Computed values

Task: estimate the PET-MAD-S 1.6 (machine-learned potential) result for AsLaTi [P4/nmm].
Answer: second-order elastic constant C44 35.78 GPa, isotropic Poisson ratio (VRH) 0.275, speed of sound (longitudinal, polycrystalline) 4.037 km/s, speed of sound (shear waves, polycrystal) 2.249 km/s and θD from the mean sound velocity 263.1 K

Q: What does MACE-MPA-0 (machine-learned potential) give for INa2O6Sc [R-3]?
A: The second-order elastic constant C44 is 42.34 GPa, the isotropic Poisson ratio (VRH) is 0.267, the speed of sound (longitudinal, polycrystalline) is 6.372 km/s, the speed of sound (shear waves, polycrystal) is 3.591 km/s and the θD from the mean sound velocity is 516.9 K.

Task: estimate the Stillinger-Weber (force field) result for Cd3HgSeTe3 [R3m].
Answer: second-order elastic constant C44 18.26 GPa, isotropic Poisson ratio (VRH) 0.305, speed of sound (longitudinal, polycrystalline) 3.347 km/s, speed of sound (shear waves, polycrystal) 1.774 km/s and θD from the mean sound velocity 185.3 K

Q: What does MACE-MPA-0 (machine-learned potential) give for Ga2SSe2 [I4_1md]?
A: The second-order elastic constant C44 is 14.56 GPa, the isotropic Poisson ratio (VRH) is 0.312, the speed of sound (longitudinal, polycrystalline) is 3.286 km/s, the speed of sound (shear waves, polycrystal) is 1.716 km/s and the θD from the mean sound velocity is 186.4 K.

Q: What does MACE-MPA-0 (machine-learned potential) give for Ba3Se9SrTa2 [P-3m1]?
A: The second-order elastic constant C44 is 14.30 GPa, the isotropic Poisson ratio (VRH) is 0.299, the speed of sound (longitudinal, polycrystalline) is 3.110 km/s, the speed of sound (shear waves, polycrystal) is 1.666 km/s and the θD from the mean sound velocity is 174.8 K.

Task: estimate the PET-MAD-S 1.6 (machine-learned potential) result for AgAsTe2Tl2 [I-4m2].
Answer: second-order elastic constant C44 17.13 GPa, isotropic Poisson ratio (VRH) 0.374, speed of sound (longitudinal, polycrystalline) 2.897 km/s, speed of sound (shear waves, polycrystal) 1.300 km/s and θD from the mean sound velocity 135.2 K

Task: estimate the MACE-MPA-0 (machine-learned potential) result for CoCuGa2Ir2Ti2 [P-4m2].
Answer: second-order elastic constant C44 93.03 GPa, isotropic Poisson ratio (VRH) 0.404, speed of sound (longitudinal, polycrystalline) 4.764 km/s, speed of sound (shear waves, polycrystal) 1.909 km/s and θD from the mean sound velocity 267.4 K

Q: What does PET-OMat-S (machine-learned potential) give for BaBeHSb [P3m1]?
A: The second-order elastic constant C44 is 37.79 GPa, the isotropic Poisson ratio (VRH) is 0.195, the speed of sound (longitudinal, polycrystalline) is 4.185 km/s, the speed of sound (shear waves, polycrystal) is 2.576 km/s and the θD from the mean sound velocity is 304.1 K.

Task: estimate the SevenNet-l3i5 (machine-learned potential) result for MgSe5Zn4 [I-4].
Answer: second-order elastic constant C44 26.65 GPa, isotropic Poisson ratio (VRH) 0.346, speed of sound (longitudinal, polycrystalline) 4.109 km/s, speed of sound (shear waves, polycrystal) 1.994 km/s and θD from the mean sound velocity 230.3 K

Task: estimate the PET-OMAD-S (machine-learned potential) result for CdMg3O4 [P3m1].
Answer: second-order elastic constant C44 33.29 GPa, isotropic Poisson ratio (VRH) 0.350, speed of sound (longitudinal, polycrystalline) 6.357 km/s, speed of sound (shear waves, polycrystal) 3.051 km/s and θD from the mean sound velocity 434.9 K

Task: estimate the PET-MAD-S 1.6 (machine-learned potential) result for AgIn2S2Sb [I-4m2].
Answer: second-order elastic constant C44 13.59 GPa, isotropic Poisson ratio (VRH) 0.375, speed of sound (longitudinal, polycrystalline) 3.561 km/s, speed of sound (shear waves, polycrystal) 1.593 km/s and θD from the mean sound velocity 176.6 K

Task: estimate the MACE-MPA-0 (machine-learned potential) result for CoCu8 [I4/mmm].
Answer: second-order elastic constant C44 86.20 GPa, isotropic Poisson ratio (VRH) 0.332, speed of sound (longitudinal, polycrystalline) 4.793 km/s, speed of sound (shear waves, polycrystal) 2.404 km/s and θD from the mean sound velocity 351.4 K